First-principles data

Crystal & Symmetry & Case & Theory & Remark & Result \\
\hline
ordered Mg$_{0.5}$Cd$_{0.25}$Hg$_{0.25}$Se (010) surface & No. 8 & thickness t = 10.7 Å & DFT (PBEsol) & - & IP 5.86 eV \\
Co1 Ni4 Pt4 & No. 139 & - & r2SCAN+rVV10 & - & average DOS within approximately ±0.4 eV of the Fermi level 1.016 states/eV per atom; spin polarization near the Fermi level -57.77 %; max. atomic spin moment m$_s$ 2.152 μ_B \\
layered hexagonal MgMoN$_2$ & - & Ga$_{Mg}$, 1/8 substitution & SevenNet-0 (machine-learned potential) & - & energy of substitution 2.27 eV \\
H1 I1 O1 Sr1 (110) surface & No. 62 & thickness t = 9.2 Å & DFT (PBEsol) & - & IP 5.82 eV \\
cesium hexabromotungstate(IV) & No. 225 & (110) facet, thickness t = 11.2 Å & DFT (r2SCAN) & - & electron work function 4.43 eV \\
Ca2 Cr1 O6 Ta1 & No. 12 & v$_{Ca}^{×}$, 40-atom cell, μ$_i$ = μ$_i$(pure element) & r2SCAN+rVV10 & not the ground state & E$_{form}$ 7.34 eV \\
MgLaNO & Pca21 & - & hybrid DFT (HSE06) & - & calculated largest eigenvalue gap in the neighborhood of the Fermi level 2.546 eV; calculated gap between the highest occupied and lowest unoccupied levels 2.546 eV \\
Cd2 Mg1 Se3 & No. 8 & S$_{Se}$ (site 2 of 6), 1/12 substitution & DFT (PBEsol) & doubtful: it relaxed to a cell whose proportions differ from the given one's by over 8% & energy of substitution -0.19 eV \\
Bi2 I2 S1 Se1 & No. 6 & atomically thin sheet, 2-layer-thick film & rVV10 & - & calculated direct gap E$_g$,dir 1.603 eV \\
MgY2 & Cmcm & (001) surface, 8.1 Å film & DFT (r2SCAN) & - & calculated bandgap 0.00 eV \\
ordered IrAsTe$_{0.75}$Se$_{0.25}$ & No. 146 & - & hybrid DFT (HSE06) & - & calculated bandgap 1.58 eV \\
Mg6 Pd1 Rh2 (0001) surface & No. 164 & thickness t = 16.9 Å & DFT (LDA) & - & electron work function 3.34 eV \\
Al1 Ni3 Ta2 & No. 194 & - & DFT (LDA) & - & average DOS within approximately ±0.4 eV of the Fermi level 1.173 states/eV per atom \\
Ga3B2NP4 & R3m & (11-20) surface, 3.4 Å film & DFT (PBEsol) & - & E$_{surf}$ 0.62 J m⁻² \\
Hf5Si4 & P41212 & Sb substituting for Si (site 1 of 2), 1 in 16 & optB88-vdW & - & average DOS within approximately ±0.4 eV of the Fermi level 0.499 states/eV per atom \\
ordered Si$_{0.5}$Ge$_{0.25}$Sn$_{0.25}$ & No. 42 & - & mTASK & - & calculated bandgap 0.63 eV \\